r²SCAN + Landauer transport predicts that the Σ75 (7-51)[11-2] symmetric tilt grain boundary in rock-salt TaC (remark: this method missed its lab check on pure metals' clean boundaries; a lower structure may exist; may not be converged) has a specific resistance of 1.45 fΩ m², a mean electron reflection probability of 61.0 % and a Landauer conductance per area of 0.4215 ×10¹⁵ S/m².
PBEsol + Landauer transport gives the 1/2[1 -1 1] APB on the (3 1 0) plane of CsCl-type OsAl (remark: the same calculation in r2SCAN missed its lab check on pure metals' clean boundaries) a specific resistance of 2.12 fΩ m², a mean electron reflection probability of 73.6 % and a Landauer conductance per area of 0.3468 ×10¹⁵ S/m².
LAK + Landauer transport predicts that the Σ19 (116)[1-10] symmetric tilt grain boundary in fcc Rh (remark: the same calculation in r2SCAN missed its lab check) has a specific resistance of 0.392 fΩ m².
PBEsol + Landauer transport gives the Σ67 (337)[1-10] symmetric tilt grain boundary in rock-salt HfN (remark: the same calculation in r2SCAN missed its lab check on pure metals' clean boundaries) a specific resistance of 2.10 fΩ m², a mean electron reflection probability of 70.7 % and a Landauer conductance per area of 0.3369 ×10¹⁵ S/m².
PBEsol + Landauer transport gives the C11b MoSi2(110) / 4 atomic planes of bcc W(110) / C11b MoSi2(110) junction (listed from the bottom up, matched at 4:10:4 surface cells, strained by up to 0.7%, each crystal's close-packed rows turned from the last one's by 4° then 4°) (remark: the same calculation in r2SCAN missed its lab check on sharp joins of pure metals; an idealized interface; sensitive to the cell, as the crystal has few channels) a specific resistance of 15.7 fΩ m², a mean electron reflection probability of 65.5 % and a Landauer conductance per area of 0.04172 ×10¹⁵ S/m².
r²SCAN + Landauer transport gives the (21-34) twin boundary in hexagonal close-packed hafnium (remark: this method missed its lab check) a specific resistance of 2.08 fΩ m², a mean electron reflection probability of 52.9 % and a Landauer conductance per area of 0.2537 ×10¹⁵ S/m².
r²SCAN + Landauer transport predicts that the CsCl-type IrAl(110) / one sheet of graphene / CsCl-type IrAl(110) junction (listed from the bottom up, matched at 4:10:4 surface cells, strained by up to 1.4%, each crystal's close-packed rows turned from the last one's by 6° then 6°, taking the sheet's zigzag rows) (remark: this method missed its lab check on sharp joins of pure metals; an idealized interface) has a specific resistance of 149 fΩ m², a mean electron reflection probability of 97.8 % and a Landauer conductance per area of 0.006550 ×10¹⁵ S/m².
LAK + Landauer transport predicts that the fcc Ir(111) / Ir2Si-terminated MnP-type IrSi(101) junction (bottom layer first, 12 lower to 3 upper surface cells, strain at most 1.8%, close-packed rows parallel) (remark: the same calculation in r2SCAN missed its lab check on sharp joins of pure metals; an idealized interface; may not be converged) has a specific resistance of 6.42 fΩ m², a mean electron reflection probability (incident from the lower Ir) of 93.8 %, a mean electron reflection probability (incident from the upper IrSi) of 49.5 % and a Landauer conductance per area of 0.1117 ×10¹⁵ S/m².